DFT results

compound, space group, case, functional, remark, result
Ru₂CoAl₃, P4/mmm, "(101) slab, 11.1 Å film", mTASK, "doubtful: the cells may be in different spin or electronic states, so their differences needn't come from the stated change", density of states within about 0.2 eV of the Fermi energy 0.601 states/eV per atom
HgZn₅Se₃Te₃, P3m1, -, hybrid DFT (HSE06), -, theoretical width of the largest electronic gap close to EF 1.157 eV; theoretical E_gap (HOMO-LUMO) 1.157 eV